crystal & symmetry & system & functional & remark & free-to-bound emission peak (radiative hole capture, initial q = +2) [eV] \\
\hline
Dy$_{2}$O$_{3}$ & Ia$\bar{3}$ & Mo in an interstitial position & r²SCAN with HSE06 band edges & a lower state may be missing; an unsure finite-size correction; such peaks were too low in GaN & 2.05 \\